DFT results

formula  symmetry  system  functional  remark  result
Ir  Fm-3m  in shear on (110) along [1-10], other stresses relaxed  DFT-r2SCAN  past the first instability in r2SCAN  stiffness of the softest long-wavelength acoustic mode at a shear strain of 14% 123.8 GPa; stiffness of the softest long-wavelength acoustic mode at a shear strain of 24.5% -76.6 GPa
cubic aluminum  Fm-3m  [211] tensile deformation with full transverse and shear relaxation  DFT-r2SCAN  past the first instability in r2SCAN  minimum eigenvalue of the acoustic tensor at 15% tensile strain 0.0 GPa
cubic copper  Fm-3m  [221] tensile deformation with full transverse and shear relaxation  DFT-r2SCAN  -  minimum eigenvalue of the acoustic tensor at 6.2% tensile strain 3.7 GPa
cubic molybdenum  Im-3m  [210] tensile deformation with full transverse and shear relaxation  DFT-r2SCAN  -  minimum eigenvalue of the acoustic tensor at 12.5% tensile strain 17.2 GPa
cubic carbon  Fd-3m  under (111)[1-10] shear, all other stress components relaxed  DFT-r2SCAN  -  stiffness of the softest long-wavelength acoustic mode at a shear strain of 28% 75.0 GPa
cubic titanium nitride  Fm-3m  under isotropic tensile stress  DFT-r2SCAN  run without spin, though a magnetic state lies lower at the highest stress; past the first instability in r2SCAN  stiffness of the softest long-wavelength acoustic mode at 6% mean linear strain 81.0 GPa; stiffness of the softest long-wavelength acoustic mode at 8% mean linear strain 45.3 GPa; stiffness of the softest long-wavelength acoustic mode at 14% mean linear strain -22.4 GPa
tetragonal molybdenum disilicide  I4/mmm  C11b phase, strained along the (100) normal, no lateral cell relaxation  DFT-r2SCAN  -  minimum eigenvalue of the acoustic tensor at 12% tensile strain 102.8 GPa; minimum eigenvalue of the acoustic tensor at 15% tensile strain 81.7 GPa
NiAl  Pm-3m  in biaxial tension in (100), equal strains in the plane, free along its normal  DFT-r2SCAN  past the first instability in r2SCAN  stiffness of the softest long-wavelength acoustic mode at 8% biaxial strain 4.6 GPa; stiffness of the softest long-wavelength acoustic mode at 12% biaxial strain 1.4 GPa; stiffness of the softest long-wavelength acoustic mode at 20% biaxial strain 3.0 GPa